Simulation summary

Compound & Symmetry & System & Method & Remark & Result \\
\hline
HZO (HfZrO₄) & #7 & interstitial H atom paired with a missing O atom, alloy with ordered site occupancies, energetically preferred defect structure taken separately for each charge & DD-r²SCAN & not checked against measurements & relaxation volume for q = -3, E_F at the VBM 4.5 Å3; relaxation volume for q = -3, E_F at the CBM -2.0 Å3; biaxial strain coefficient of the formation energy ((001) plane, tensile strain positive) in charge state -3, Fermi energy at the valence-band maximum 23 meV/%; strain sensitivity of the charged-state formation energy at the VBM, q = -3, uniaxial tensile stress along [100], signed per unit tensile strain 96 meV/% \\
fluorite-type cobalt disilicide & #225 & Ti dopant on a Co site & r²SCAN & not checked against measurements & trace of the relaxation volume tensor 10.8 Å3; (dE_f/dε_∥)_min over orientations, (001) biaxial strain, tension positive -373 meV/%; biaxial strain coefficient of the defect formation energy ((001) plane, tensile positive), highest value over all orientations 27 meV/%; rate of change of the formation energy with uniaxial-stress tensile strain along [100], lowest value over orientations -117 meV/%; strain derivative of the defect formation energy for uniaxial stress along [100] (tensile strain positive), maximum over defect orientations 133 meV/% \\
IGZO (InGaZnO₄) & #10 & O self-interstitial paired with an Al dopant on a Zn site, cation-ordered phase, lowest-total-energy configuration at each defect charge & HSE06 & not checked against measurements & relaxation volume for q = -1, E_F at the VBM 5.3 Å3; relaxation volume for q = -1, E_F at the CBM 1.6 Å3; biaxial strain coefficient of the formation energy ((001) plane, tensile strain positive) in charge state -1, Fermi energy at the valence-band maximum -247 meV/%; strain sensitivity of the charged-state formation energy at the VBM, q = -1, uniaxial tensile stress along [100], signed per unit tensile strain -70 meV/% \\
zinc blende ZnS & - & P dopant on a S site, lowest-energy structure taken separately for each charge & HSE06 & not checked against measurements & relaxation volume for q = +1, E_F at the VBM 18.5 Å3; relaxation volume for q = +1, E_F at the CBM 28.6 Å3; min. slope of formation energy vs. (001) biaxial tensile strain across orientational variants of the defect, q = +1, E_F = VBM -114 meV/%; (dE_f/dε_∥)_max over orientations, (001) biaxial strain, tension positive, q = +1, E_F = E_VBM 14 meV/%; dE_f/dε for uniaxial stress ∥ [110] (ε > 0 in tension, q = +1, E_F = E_VBM, min. over orientations) -59 meV/%; formation energy change per unit tensile strain under [110] uniaxial stress, highest value over orientations, q = +1, E_F at the valence band maximum 39 meV/% \\
diamond cubic silicon & #227 & divacancy (V2), lowest-energy structure taken separately for each charge & r²SCAN & - & relaxation volume for q = +1, E_F at the VBM -22.2 Å3; relaxation volume for q = +1, E_F at the CBM -25.0 Å3; min. slope of formation energy vs. (001) biaxial tensile strain across orientational variants of the defect, q = +1, E_F = VBM 97 meV/%; (dE_f/dε_∥)_max over orientations, (001) biaxial strain, tension positive, q = +1, E_F = E_VBM 315 meV/%; dE_f/dε for uniaxial stress ∥ [110] (ε > 0 in tension, q = +1, E_F = E_VBM, min. over orientations) -1 meV/%; formation energy change per unit tensile strain under [110] uniaxial stress, highest value over orientations, q = +1, E_F at the valence band maximum 297 meV/% \\
Os-Al compound OsAl & #221 & interstitial Cl atom & r²SCAN & - & relaxation volume in a 216-site supercell 21.3 Å3; d_min(defect–Al) 2.11 Å; net atomic charge of the Cl defect atom from Bader analysis -1.08 e \\
α-quartz silica & - & Hf dopant on a Si site, lowest-energy structure taken separately for each charge & HSE06 & not checked against measurements & relaxation volume ΔV_rel of the 0 charge state 23.5 Å3; dE_f/dε for biaxial strain in the (001) plane, tension positive, q = 0 -88 meV/%; strain derivative of the defect formation energy for uniaxial stress along [100] (tensile strain positive), charge state 0, minimum over defect orientations -69 meV/%; dE_f/dε for uniaxial stress ∥ [100] (ε > 0 in tension, q = 0, max. over orientations) 11 meV/% \\
theta-TaN & P-6m2 & Ag on Ta's site & RPBE & not checked against measurements & trace of the relaxation volume tensor 3.0 Å3; strain derivative of the formation energy under tensile biaxial strain in the (001) plane -185 meV/%; slope of defect formation energy vs. axial tensile strain, uniaxial stress in the [100] direction -66 meV/% \\